DFT results

C8H10N2OS (P-1, triclinic) / r2SCAN+rVV10 / elastic modulus c11: 22.8 GPa / elastic modulus c12: 11.9 GPa / elastic modulus c13: 16.5 GPa / elastic modulus c22: 30.0 GPa / elastic modulus c23: 12.0 GPa / elastic modulus c33: 21.2 GPa